First-principles data

CsRbPdBr3Cl3 [C2, monoclinic]
functional: DFT (r2SCAN)
remark: doubtful: the cell and its end members may not have kept one structure
enthalpy of mixing ΔH_mix from the F-43m end members CsRbPdCl6 and CsRbPdBr6: 3.546 meV/atom